Computed values

According to PBEsol, ScZrRuCo (P4mm) (+2.4% (100) biaxial strain, out-of-plane dimension fixed) (remark: without LO-TO splitting) has a maximum zone-center phonon frequency (no LO-TO splitting) of 284 cm⁻¹.
According to r²SCAN, Nb₃Au (Pm3̄n) (remark: without LO-TO splitting) has a maximum zone-center phonon frequency (no LO-TO splitting) of 213 cm⁻¹.
According to rVV10, TlGaSSe (P6₃mc) (remark: without LO-TO splitting) has a maximum zone-center phonon frequency (no LO-TO splitting) of 267 cm⁻¹.
At the PET-MAD-S 1.6 (machine-learned potential) level, Hg2Zn3S2Te3 (R3m) (remark: without LO-TO splitting) shows a maximum zone-center phonon frequency (no LO-TO splitting) of 304 cm⁻¹.
According to HSE06, GdAuF₆ (R3̄) (remark: doubtful: the cells may be in different spin or electronic states, so their differences needn't come from the stated change; without LO-TO splitting) has a maximum zone-center phonon frequency (no LO-TO splitting) of 587 cm⁻¹.
At the HSE06 level, MgLaAl₂ (P4/mmm) (remark: without LO-TO splitting) shows a maximum zone-center phonon frequency (no LO-TO splitting) of 233 cm⁻¹.
According to r²SCAN, Rb₂PdF₆ (P3̄m1) (remark: without LO-TO splitting) has a maximum zone-center phonon frequency (no LO-TO splitting) of 582 cm⁻¹.
At the r2SCAN+D3(BJ) level, IrClBr₃ (Cc) (remark: without LO-TO splitting) shows a maximum zone-center phonon frequency (no LO-TO splitting) of 343 cm⁻¹.
At the HSE06+D3(BJ) level, HgO (P3221) (remark: without LO-TO splitting) shows a maximum zone-center phonon frequency (no LO-TO splitting) of 629 cm⁻¹.
At the BEEF-vdW level, YCo2Ge2 (I4/mmm) (-1.5% biaxial strain in the (001) plane) (remark: without LO-TO splitting) shows a maximum zone-center phonon frequency (no LO-TO splitting) of 305 cm⁻¹.
According to r²SCAN, CrB-type YSi (biaxially strained by +3% in the (100) plane) (remark: without LO-TO splitting) has a maximum zone-center phonon frequency (no LO-TO splitting) of 292 cm⁻¹.
At the r²SCAN level, ordered AlP₀.₈As₀.₂ (Imm2) (at 8 GPa) (remark: without LO-TO splitting) shows a maximum zone-center phonon frequency (no LO-TO splitting) of 495 cm⁻¹.
According to PBEsol, K2PtTe2 (Immm) (remark: without LO-TO splitting) has a maximum zone-center phonon frequency (no LO-TO splitting) of 188 cm⁻¹.
According to HISS, Pb₂CaBiBr₂Cl (P4/mmm) (remark: without LO-TO splitting) has a maximum zone-center phonon frequency (no LO-TO splitting) of 198 cm⁻¹.
According to PBEsol, CdMgPt2Al (I-4m2) (remark: without LO-TO splitting) has a maximum zone-center phonon frequency (no LO-TO splitting) of 399 cm⁻¹.
According to r²SCAN, RbPdO₆Br (P312) (keeping the CsPdO₆Br lattice) (remark: without LO-TO splitting) has a maximum zone-center phonon frequency (no LO-TO splitting) of 662 cm⁻¹.